BaAlSiH (space group P3m1), -0.8% uniaxial strain along [0001]
functional: revPBE+D3(BJ)
strain energy per atom: 0.256 meV per atom
uniaxial tensile stress (negative in compression): -0.449 GPa

Ru5Pt (space group R32)
functional: SevenNet-l3i5 (machine-learned potential)
volume: 14.2 A^3/atom